DFT results

Compound	Space group	System	Method	Average outward relaxation of the first-neighbor shell around the defect [angstrom]	Displacement d_max of the most displaced host atom [angstrom]
Heusler Ru2AlTi	-	neutral Vac_Al, supercell size: 32 atoms	DFT-PBEsol	-0.018	0.018
ordered Hf0.5Ti0.5N	P2/m, no. 10	neutral Vac_Ti (site 1 of 2), supercell size: 24 atoms	DFT-PBE	0.099	0.133